First-principles data

When wurtzite BeO (uniaxially strained by -1.5% along [0001]) is calculated with DFT-PBEsol, the average lateral strain is 0.255 %.
We ran optB86b-vdW on δ-MgB2H8 (+1% (100) biaxial strain) and found that its electron effective mass is 0.63 m_e.
As measured, CuS2 (Pa-3) has a = 5.79 Å (cubic, synthesised at high pressure) and a density of 4.24 g/cm³ (pyrite type). We ran PBE+D3(BJ) on pyrite CuS2 (Pa-3 starting geometry) and found that its lattice parameter a is 5.729 angstrom, its mass density is 4.510 g/cm3, its average nearest-neighbor distance is 2.158 angstrom and its shortest Cu nearest-neighbor distance is 2.425 angstrom.
When Zn2SSe (P3m1, trigonal) (+2% (0001) biaxial strain) is calculated with Stillinger-Weber (force field), the atomic volume is 21.9 Å3/atom.
When WMoS2Se2 (P-6m2, hexagonal) is calculated with r2SCAN+D3(BJ)-ATM (remark: doubtful), the mean electronic dielectric constant ε_∞ is 11.71 and the long-wavelength refractive index n_∞ averaged over polarisation directions is 3.423.
When WMo2Si6 (C222, orthorhombic) (uniaxially strained by +1.6% along [010]) is calculated with DFT-PBE, the computed energy band gap is 0.00 eV.
We ran PET-OMat-S (machine-learned potential) on CrSe2O6 (P21/c) and found that its atomic volume is 15.3 Å3/atom.
When FeIr2NiC2 (P-62m, hexagonal) is calculated with DFT-PBE, the formation energy per atom is 0.58 eV/atom.